When V2TiN (space group P4/nmm, #129) is calculated with DFT (r2SCAN), the mass per unit volume is 5.75 g/cm³, the ΔE vs. competing phases is 4 meV atom⁻¹ and the total DOS at the Fermi energy is 0.62 per eV per atom.